Calculated properties

- TaNb<sub>2</sub>Al (P4/mmm, tetragonal): r²SCAN+SOC density of states within about 0.2 eV of the Fermi level 0.582 states/eV per atom
- Li<sub>2</sub>O (Pnma, orthorhombic), +2.4% biaxial strain in the (001) plane: HSE06+BSE binding energy of the lowest direct exciton 0.925 eV, energy of the lowest bright exciton 6.316 eV, refractive index at 589 nm with excitons 1.816 [measured: unstrained Li2O (Fm-3m): refractive index 1.644 (at 589.3 nm, 293 K)]
- Mg<sub>6</sub>RhIn<sub>2</sub> (P-62m, hexagonal): vdW-DF-cx density of states within about 0.2 eV of the Fermi level 0.341 states/eV per atom
- ZrTi<sub>3</sub>S<sub>8</sub> (R-3m, rhombohedral): DFT-PBEsol elastic Debye temperature 366.2 K
- MoN2 (P63/mmc), at 5 GPa: DFT-PBEsol theoretical smallest direct gap 1.357 eV
- ε-Fe: EAM (force field) lowest optical phonon at the zone centre (negative if imaginary) 108.0 cm⁻¹
- Mg<sub>2</sub>STe (P3m1, trigonal): DFT (r2SCAN) volume 28 Å³/atom
- Au<sub>3</sub>Rb<sub>2</sub>KCs<sub>3</sub>Cl<sub>3</sub> (Cm): r²SCAN+D4 volume 41 Å³/atom